Simulation summary

Formula  Symmetry  Theory  Result
ZnAl2  Pnma  r2SCAN  volume per atom 15.6 Å3/atom
C₆H₃₈B₂MgN₁₈  R3̄  r²SCAN+rVV10  E_form -0.29 eV per atom
Ag₆Te₂Se  C2/m  r2SCAN  intensity reflection coefficient at 450 nm 32 %; intensity reflection coefficient at 550 nm 33 %; intensity reflection coefficient at 633 nm 34 %; intensity reflection coefficient at 650 nm 34 %
C₁₀H₈F₅O₄Re  P1̄  r²SCAN+rVV10  conduction-band effective mass 23.00 m_0